r2SCAN run on IGZO [P2/m, monoclinic], substitutional Al on the Ga site next to H at an interstitial site, Ga and Zn ordered in rows, charge +1, C1 but nearly Cs symmetry, atom: the defect's H, with 1 O as neighbours finished: largest principal self-force constant with all other atoms frozen = 47.2 eV/Å², self-force constant along the middle principal axis with the rest of the lattice frozen = 2.49 eV/Å², on-site force constant along the softest direction (all other atoms fixed) = 1.61 eV/Å², H − D isotopic difference in harmonic zero-point vibrational energy (ZPVE) = 89 meV
r2SCAN run on interstitial H in amorphous In-Ga-Zn oxide (In:Ga:Zn = 5:1:3), charge -1, as a hydroxyl whose O is bonded to Zn at 2.00 Å, Zn at 2.11 Å, Zn at 2.16 Å, with the next O 1.78 Å from H (remark: a learned potential made the glass; this method's wavenumbers just missed their lab check) finished: O-H stretching mode frequency (harmonic) = 3220 cm^-1, O–H distance = 0.991 angstrom, Bader charge of H = 0.60 e